## AlSi6C6NH (space group #164), orbitals: Al C H N Si
the single-layer tool (HSE06, on r2SCAN+rVV10's structure) results
HSE06 energy gap of a single layer in vacuum: 0.95 eV

## AlSi12C12NH (space group #164)
the single-layer tool (HSE06, on r2SCAN+rVV10's structure) results
HSE06 energy gap of a single layer in vacuum: 0.90 eV